Li2HgSiS3Se (space group P1, triclinic)
functional: HSE06
energy per atom referenced to the Cm-ordered phase with 67% unlike pairs: 2.231 meV per atom